At the HSE06 hybrid DFT level, interstitial Co in Ga3AlP4 (P-43m) (an ordered alloy) (remark: a lower state may be missing; this method missed its lab check on levels) shows a zero phonon line (hole capture at charge 0) of 1.93 eV, a relaxation energy (hole capture at charge 0) of 0.36 eV, an emission peak if radiative (hole capture at charge 0) of 1.57 eV and an emission width at 300 K (hole capture at charge 0) of 0.33 eV.
According to r2SCAN with HSE06 band edges, Nb_In in cubic ordered In0.25Al0.75As (P-43m, cubic) (ordered phase of the alloy) has a zero phonon line (electron capture at charge +1) of 1.45 eV, a relaxation energy (electron capture at charge +1) of 0.12 eV, a mean phonon energy (electron capture at charge +1) of 37 meV, a lower bound on the Huang Rhys factor (electron capture at charge +1) of 3.3, a classical barrier to nonradiative capture (electron capture at charge +1) of 3.54 eV and an emission width at 300 K (electron capture at charge +1) of 0.20 eV.